Simulation summary

the gas-phase oxidative addition Rh(C2H4)2(acac) + PH3 → RhH(C2H4)2(acac)(PH2), acac: acetylacetonate by ωB97X-D3(BJ) => Hirshfeld charge on the Rh in the product 0.36 e
product complex of the gas-phase abstraction Cu(dmap)2 + OH → Cu(CH3N(CH3)CHCH(CH3)O)(dmap) + H2O, singlet; dmap: 1-dimethylamino-2-propoxide by r2SCAN-D4//ωB97X-D3(BJ) (remark: not checked against measurements) => enthalpy at 298 K relative to the separated reactants -216.0 kJ/mol
tetragonal dizirconium silicide (Zr2Si) [I4/mcm], random vacancies on the Zr sublattice, defect concentration 6.2 per 100 sites overall, 9% on the Zr sublattice, FM starting configuration, frozen lattice, orientationally averaged, 1/ρ = 1/ρ_↑ + 1/ρ_↓ by PBEsol + Kubo-Greenwood (remark: spin mixing could raise it; from only one cell; not fully relaxed; relaxed without spin) => residual resistivity 135 μΩ cm, residual resistivity per defect concentration 22 μΩ cm per % of sites
fluorinated α-Al2O3(0001) with 10.2 F/nm², reaction Al(CF3COO)2* + F* → Al vacancy + AlF(CF3COO)2(g) at a top Al atom (originally bonded to 3 F and 3 O), 1.37 nm² cell of a rebuilt version of the surface by r2SCAN+rVV10 (remark: not checked against measurements; the surface has many rebuilt forms, and lower ones may exist) => desorption energy of the etch product 5.96 eV
Rh(hfac)(CO)2(ads) → Rh(hfac)(CO)(ads) + CO(ads) on Rh(211) bearing 4.5 Si atoms per square nanometre, 1.78 nm² cell, hfac: hexafluoroacetylacetonate by harmonic transition-state theory on RPBE//rev-vdW-DF2 (remark: DFT didn't follow the whole path; may be too fast, as any rise to the separated fragments isn't counted) => log10 of the forward rate constant in s⁻¹ (200 °C) 11.5, log10 of the forward rate constant in s⁻¹ (300 °C) 11.8, log10 of the forward rate constant in s⁻¹ (400 °C) 12.1, log10 of the reaction probability per collision from the gas (300 °C) -4.2
hydroxylated wurtzite ZnO(0001), with 5.6 bridging OH per nm², surface O atom (bonded to H and 2 Zn; donating an H bond to O; 0.2 Å above the adsorbate-free surface's top heavy atom) beside intact adsorbed H2S, coverage 0.92 per nm² by r2SCAN ΔSCF on r2SCAN+rVV10 geometries (remark: its lab check passed, but had no case like this; the slab has an unscreened polarization field; at best metastable, as a reacted form is lower; a bond of the surface opens) => final-state (screening) part of the O 1s shift (relative to the substrate's own line) 0.81 eV
gas-phase ligand transfer Ir(acac)(CO)2 + TiCl4 -> IrCl(CO)2 + Ti(acac)Cl3, acac: acetylacetonate by PBE0-D3(BJ)//ωB97X-D3(BJ) (remark: not checked against measurements) => reaction enthalpy at 298 K 54.7 kJ/mol
reactant complex (RC) for the ligand-exchange reaction MoHF5 + AlH3 → MoH2F4 + AlH2F in the gas phase, total electron spin 0 by PBE0-D3(BJ)//ωB97X-D3(BJ) (remark: not checked against measurements) => enthalpy at 298 K relative to the separated reactants -28.0 kJ/mol
hydroxylated m-HfO2(-111) with 2.3 μ1-OH and 2.3 bridging OH per nm², ordered monolayer of the silanetriol C18H40O3Si (O-H* + R-Si(OH)3 → O-Si(OH)2R* + H2O, R = octadecyl) by BEEF-vdW on rev-vdW-DF2 geometries (remark: this kind of calculation missed its lab check; the silanes aren't cross-linked; at one density or more, protons moved, so the layer isn't quite the equation's product; at one density or more, includes a rearrangement of the surface) => packing density with the lowest energy per molecule (out of 2.29 and 4.58) 2.29 molecules/nm²
gas-phase reaction Al(CH3CH(CH3)O)(CH3)2 + Si(NH2)(OSiH3)3 → Al(CH3CH(CH3)O)(CH3)(NH2) + Si(CH3)(OSiH3)3, second reactant: a molecular model of an amino group on oxide; surface modeled: silicon oxynitride by PBE0-D3(BJ)//ωB97X-D3(BJ) (remark: not checked against measurements) => activation enthalpy at 298 K (from separated reactants, singlet path) 12.7 kJ/mol
a-InZnO (In:Zn = 1:2), O atom (bonded to 1 In and 3 Zn; 3.69 Å from the defect) at an O vacancy with one H 2.9 Å away (charge -1; as H on metal; the missing O was bonded to 4 Zn; the metals nearest to the vacant site are Zn at 1.5 Å, Zn at 1.6 Å, Zn at 1.8 Å, Zn at 2.3 Å and Zn at 3.2 Å) by DFT-r2SCAN (remark: such values missed their lab check; a learned potential made the glass; it may ionize in a larger cell; metals trap two of the electrons, and in HSE06 such forms are almost never as stable as charge +1) => quadrupole coupling C_Q of ¹⁷O -1.40 MHz, field-gradient asymmetry η 0.88
Al3O3N in the amorphous state, reaction Al-O + HCl → Al-Cl + H-O of one molecule with one Al-O bond, minimum from a search over such bonds by PBE0-D3(BJ) on r2SCAN+rVV10 geometries (remark: the same calculation in r2SCAN+rVV10 missed its lab check on reaction energies; a learned potential made the glass; the search is unsure in glasses with a metal; the attacked bond doesn't fully break) => reaction energy (from the free gas and the empty glass, negative if favourable) -0.11 eV